## dissociation step *Ti(NH)F2 → *TiF2 + *NH on the (100) facet of TiN terminated by both N and Ti
rev-vdW-DF2 results
remark: the barrier may be too low, as DFT didn't follow the whole path
Ti-N distance in the transition state (breaking bond): 3.06 Å
magnitude of the transition state's imaginary frequency (rigid slab): 99 cm-1
net Bader charge on the adsorbate in the transition state: -0.94 e
zero-point correction to the forward barrier: -0.02 eV